First-principles data

formula  space group  case  method  remark  formation energy [eV]
Ni8In2Bi  P4/mmm  neutral Ni vacancy (site 3 of 3), 44-atom cell, from the pure elements  MACE-MPA-0 (machine-learned potential)  -  0.37
AgCsSe4  No. 19  neutral vacant selenium site (next to 2 Ag and 1 Se), 24-atom cell, from the pure elements  HSE06  doubtful: it includes the strain energy of another functional's geometry  0.47
LuNaO8Pd6  No. 200  neutral sodium on the palladium site, 32-atom cell, from the pure elements  HSE06  doubtful: it includes the strain energy of another functional's geometry  -0.80
LaPt5Sb  No. 2  neutral vacant lanthanum site (20-fold site), 42-atom cell, from the pure elements  optPBE-vdW  doubtful: it includes the strain energy of another functional's geometry  5.65
Al2Co2Mo3Pt  No. 6  neutral aluminum on the platinum site, 32-atom cell, from the pure elements  PBEsol  -  0.96
AuRh2Sc5  No. 69  neutral scandium on the rhodium site, 32-atom cell, from the pure elements  MACE-MPA-0 (machine-learned potential)  -  3.13
NiSb2Y6  No. 189  neutral yttrium self-interstitial, 27-atom cell, from the pure elements  LDA  doubtful: it includes the strain energy of another functional's geometry  1.15
NbWMo2Se8  Cm  neutral Se vacancy (site 4 of 8), 24-atom cell, from the pure elements  r²SCAN+rVV10  -  3.46
Nb3Ta13  No. 38  neutral vacant tantalum site (site 5 of 7), 32-atom cell, Nb-rich  PBEsol  -  3.00
GaNSc2Y  No. 123  neutral yttrium on the scandium site, 30-atom cell, from the pure elements  r2SCAN  -  0.39
GaIn4N5  No. 160  neutral vacant nitrogen site (site 1 of 5), 30-atom cell, from the pure elements  PBEsol  -  1.41
Ni6InSn  P-6m2  neutral Ni vacancy (site 2 of 2), 24-atom cell, from the pure elements  PBEsol  -  0.92
Cd7HgSe7Te  Cm  neutral Cd vacancy (site 2 of 7), 32-atom cell, from the pure elements  AM05  doubtful: it includes the strain energy of another functional's geometry  3.22
InAl9Sb10  P1  neutral In-on-Al antisite (site 4 of 9), 40-atom cell, from the pure elements  MS0  doubtful: it includes the strain energy of another functional's geometry  0.35
C10CrTi8W  No. 12  neutral tungsten on the titanium site (site 2 of 4), 40-atom cell, from the pure elements  r2SCAN  -  1.36
Mo2STe7W2  No. 156  neutral vacant tellurium site (site 6 of 7), 36-atom cell, from the pure elements  rVV10  doubtful: a reported test of magnetic order or of stability may not show what is said of it  1.86
BiSSbTe2  No. 1  neutral vacant antimony site (6-fold site), 30-atom cell, from the pure elements  LDA  doubtful: it includes the strain energy of another functional's geometry  2.19
Ge4Pd3Rh  No. 6  neutral vacant germanium site (site 2 of 4), 32-atom cell, from the pure elements  PBEsol  -  2.08
filled skutterudite P12Ru4Th  -  neutral phosphorus on the ruthenium site, 34-atom cell, from the pure elements  optB86b-vdW  doubtful: it includes the strain energy of another functional's geometry  4.53
SnTeS4  -  neutral Te vacancy in a sheet, 36-atom cell, from the pure elements  HSE06  doubtful: it includes the strain energy of another functional's geometry  3.02
Al3AuCa3Ge2  No. 157  neutral interstitial boron, 27-atom cell, from the pure elements  rev-vdW-DF2  doubtful: it includes the strain energy of another functional's geometry  1.94
MgZr3Ti2  P4/mmm  neutral Zr-on-Mg antisite, 24-atom cell, from the pure elements  r²SCAN+SOC  doubtful: it includes the strain energy of another functional's geometry  0.83
Ca2Cu2PAs  P-6m2  neutral P vacancy, 24-atom cell, from the pure elements  PBEsol  -  3.82
Au6TiY  No. 25  neutral vacant gold site (site 2 of 4), 32-atom cell, from the pure elements  r²SCAN+SOC  doubtful: it includes the strain energy of another functional's geometry  1.24